Computed values

When an In atom (neighbours O at 2.02, 2.11, 2.16, 2.20 and 2.26 Å; nearest metal Zn at 3.03 Å; 5.02 Å from the defect) at an O vacancy (charge +1; the missing O was bonded to 2 In and 2 Zn; nearest metals Zn at 1.9 Å, In at 2.2 Å, In at 2.3 Å, Zn at 2.5 Å and Zn at 3.2 Å) in amorphous InGaZnO4 generated with a cooling rate of 270 K/ps is calculated with HSE06 on r2SCAN geometries (remark: a learned potential made the glass; this form is never the stable one in HSE06), the s-channel spin population in the atom's projector augmented-wave sphere is 0.004 electrons, the p spin population ρp inside the atom's PAW sphere is 0.002 electrons and the l = 2 spin population in the atom's PAW augmentation sphere is 0.000 electrons.